Calculations on the platinum indium gallium antimonide PtIn₁₆Ga₁₅Sb₃₂ [I4̄m2] with r2SCAN+rVV10 yield a modulus of rigidity of 23 GPa and an E of 60 GPa.
Calculations on the bismuth copper vanadium oxide Bi₄Cu₃V₂O₁₄ [P1̄] with r2SCAN+U yield a magnetic moment of 0.00 μB/atom.